DFT results

one CO molecule on free-standing monolayer h-BN with a four-atom hole (one N and its three neighbours) whose 6 rim atoms are replaced by O, at the transition state for passing through by r2SCAN+rVV10 → O-C bond length in the molecule 1.132 Å, widening of the opening (mean in-plane move of the nearest atoms away from the guest) 0.03 Å, largest displacement of an atom of the sheet 0.11 Å, deformation energy of the sheet 0.05 eV, net spin moment 0.00 μB